La2Co2O3Te2 in I4/mmm by r2SCAN => density 6.76 g/cm^3, energy relative to the most stable decomposition products 136 meV/atom, atomization energy per atom 5.37 eV per atom